Computed values

1. the aqueous cleavage of the Sn-O bond of Sn(OH)3-OSn(OH)2CH3 (a cluster model of a tin-oxo resist) by HF2⁻, 3 further explicit waters, etchant at 1 mol/L, a path on which the metal first binds the new group: r2SCAN-D4/SMD//B3LYP-D4 (remark: this method missed its lab check; the change with temperature is unreliable; the metal has fewer neighbors than in many solids, so may react far more easily than its film; the metal may hold too few waters; ωB97M-V's barriers on metals are below measured ones; forms with a further bridge, which can be much lower, were left out) log10 of the per-bond transition state theory rate in s⁻¹ at 80 °C in 1 M etchant 6.2